Simulation summary

According to transition-state theory on optB88-vdW//r²SCAN+rVV10, the reaction C3H4F3S* → C3H3F3 + SH* at a full inhibitor layer of CF3C2H4SH (bound by CF3C2H4SH → C3H4SF3* + ½ H2; 5.7 per nm²) on bare Ru(0001) surface (1.57 nm² periodic slab model) (remark: r2SCAN+rVV10 missed its lab check on layers' densities and losses; with estimated vibrations) has a Arrhenius activation energy of the forward reaction (250 °C) of 1.85 eV, a log10 of the rate constant of the forward reaction in s⁻¹ (250 °C) of -4.7 and a log10 of the reverse rate constant in s⁻¹ (250 °C) of 7.5.
According to transition-state theory on optB88-vdW//r²SCAN+rVV10, the reaction C4H9S* → C4H8S + H* at a full inhibitor layer of diethyl sulfide (bound by Et2S → C4H9S* + ½ H2; 2.7 per nm²) on bare Cu(111) surface (1.48 nm² periodic slab model) (remark: r2SCAN+rVV10 missed its lab check on layers' densities and losses) has a Arrhenius activation energy of the forward reaction (250 °C) of 1.15 eV, a log10 of the rate constant of the forward reaction in s⁻¹ (250 °C) of 2.2, a log10 of the reverse rate constant in s⁻¹ (250 °C) of 5.3, a Arrhenius activation energy of desorption of the gaseous product (250 °C) of 0.79 eV and a log10 of the rate constant of desorption of the gaseous product in s⁻¹ (250 °C) of 9.3.